We ran PBEsol on r²SCAN+rVV10 geometries on a substrate-free HfO2 film 12 cation layers thick, cut parallel to the (110) plane of the tetragonal P42/nmc crystal (clean slab, indexed to a 3.6 × 3.6 × 5.2 Å bulk cell) (remark: not checked against measurements) and found that its energy of the parent bulk crystal relative to the bulk monoclinic (P21/c) phase is 134.8 meV per cation. When a free-standing (111) film of 3 cation layers cut from polar orthorhombic (Pca21) Hf0.5Zr0.5O2 (polar axis c, Hf and Zr in alternate planes, with 4 × (O replaced by 2 F) on each face per 45 Å² cell) is calculated with r²SCAN+rVV10 (remark: not checked against measurements), the energy of the parent bulk crystal relative to the bulk monoclinic (P21/c) phase is 38.7 meV per cation. We ran LDA on r²SCAN+rVV10 geometries on a free-standing (011) slab of polar orthorhombic (Pca21) ZrO2 with 8 cation layers (polar c axis, coverage of 1 HF per 38 Å² on each face) (remark: not checked against measurements) and found that its energy of the parent bulk crystal relative to the bulk monoclinic (P21/c) phase is 40.1 meV per cation.